amorphous InGaZnO4 of low density (4.75 g/cm³), O atom (bonded to 2 In and 1 Zn at 1.90 to 2.09 Å), defect-free, quenched sample 7 | HSE06 on r2SCAN geometries (remark: such values missed their lab check; a learned potential made the glass) | NQCC C_Q for ¹⁷O 5.04 MHz